First-principles data

Q: What does r2SCAN give for AlGe₂ (space group #51)?
A: The density is 4.60 g/cm^3, the E_hull (compound itself excluded from the hull) is 41 meV per atom, the cohesive energy Ec is 3.74 eV/atom and the D(EF) is 0.17 per eV per atom.

Task: estimate the r2SCAN result for Be₃Ni₂Si (space group #156).
Answer: density 5.17 g/cm^3, E_hull (compound itself excluded from the hull) 64 meV per atom, cohesive energy Ec 4.55 eV/atom and D(EF) 0.24 per eV per atom

Task: estimate the r2SCAN+rVV10 result for Bi₂Ni (space group #225).
Answer: density 11.10 g/cm^3, E_hull (compound itself excluded from the hull) 89 meV per atom, cohesive energy Ec 3.25 eV/atom and D(EF) 0.38 per eV per atom

Q: What does r2SCAN give for AsCsK (space group #166)?
A: The density is 3.57 g/cm^3, the E_hull (compound itself excluded from the hull) is 26 meV per atom and the cohesive energy Ec is 1.95 eV/atom.